1. Si(001)-(2×1) with no spectator adsorbates around the reaction site, reaction CH2* → CH* + H* (decomposition of an adsorbed fragment; the group's H moves to a surface Si atom that is bonded to its site) bridging neighbouring atoms of two dimers in one row (Si and Si), A = 2.36 nm² per surface cell: r2SCAN+rVV10 (remark: a state with two lone dangling bonds may have a lower, spin-polarized form) bond distance of the new H-Si bond in the product state 1.49 Å